[LAK on r2SCAN geometries] InGaZnO₄ in the amorphous state, O atom (neighbours Zn at 1.96 Å (which has 4 O), Ga at 2.07 Å (5 O), In at 2.28 Å (6 O), In at 2.31 Å (5 O); 2.84 Å from the defect) at an O vacancy holding two H (charge +1; as one H on metal and a hydroxyl; the missing O was bonded to 1 In and 2 Ga; nearest metals Ga at 2.0 Å, Ga at 2.2 Å, In at 2.3 Å, Zn at 2.9 Å and Zn at 3.0 Å) (remark: not checked against measurements; a learned potential made the glass; it may ionize in a larger cell; this form is never the stable one in HSE06): contact hyperfine parameter for O-17 = -67.4 MHz, smallest-magnitude principal component of the oxygen-17 hyperfine interaction = -59.8 MHz, intermediate-magnitude principal value of the ¹⁷O hyperfine tensor = -59.9 MHz, ¹⁷O hyperfine coupling Azz (largest-magnitude principal value) = -82.5 MHz